DFT results

According to r2SCAN, Sr3Fe2TeO9 in P-3c1 has a crystallographic density D_x of 5.80 g cm⁻³, a formation energy with respect to competing phases of -26 meV atom⁻¹ and an atomization energy per atom of 5.13 eV per atom.
According to r2SCAN+U, KTiF3 in R-3m has a crystallographic density D_x of 3.19 g cm⁻³ and a formation energy with respect to competing phases of 41 meV atom⁻¹.
At the r2SCAN+U level, Na2NiFeO4 in Pc shows a crystallographic density D_x of 4.55 g cm⁻³.
According to r2SCAN, TlAlMo2O8 in P-3m1 has a crystallographic density D_x of 4.63 g cm⁻³, a formation energy with respect to competing phases of -14 meV atom⁻¹ and an atomization energy per atom of 5.56 eV per atom.
At the r2SCAN level, Ca6MgAg2 in Immm shows a crystallographic density D_x of 2.69 g cm⁻³, a formation energy with respect to competing phases of 10 meV atom⁻¹, an atomization energy per atom of 2.39 eV per atom and a N(E_F) of 0.88 per eV per atom.
At the r2SCAN level, ZrCuAs in P6_3/mmc shows a crystallographic density D_x of 7.72 g cm⁻³, a formation energy with respect to competing phases of 178 meV atom⁻¹, an atomization energy per atom of 4.86 eV per atom and a N(E_F) of 0.23 per eV per atom.
At the r2SCAN+rVV10 level, RbTlBr3 in P4/mmm shows a crystallographic density D_x of 5.15 g cm⁻³, a formation energy with respect to competing phases of 99 meV atom⁻¹ and an atomization energy per atom of 2.68 eV per atom.
At the r2SCAN+rVV10 level, Y2BrCl2 in C2/m shows a crystallographic density D_x of 4.12 g cm⁻³, a formation energy with respect to competing phases of 10 meV atom⁻¹ and an atomization energy per atom of 4.64 eV per atom.
According to r2SCAN, ZnCoMnTe3 in Imm2 has a crystallographic density D_x of 5.41 g cm⁻³, a formation energy with respect to competing phases of 55 meV atom⁻¹ and an atomization energy per atom of 3.08 eV per atom.
According to r2SCAN+rVV10, In4SbAs3 in I-42m has a crystallographic density D_x of 5.64 g cm⁻³, a formation energy with respect to competing phases of 12 meV atom⁻¹ and an atomization energy per atom of 3.13 eV per atom.
At the r2SCAN level, β-cristobalite AlPO4 in F-43m shows a crystallographic density D_x of 1.93 g cm⁻³ and an atomization energy per atom of 5.89 eV per atom. As measured, AlPO4 (berlinite, P3121) has a density of 2.64 g/cm³ (natural crystal).
At the PBE level, SnAs2S5 in C2 shows a crystallographic density D_x of 2.30 g cm⁻³, a formation energy with respect to competing phases of 46 meV atom⁻¹ and an atomization energy per atom of 3.24 eV per atom.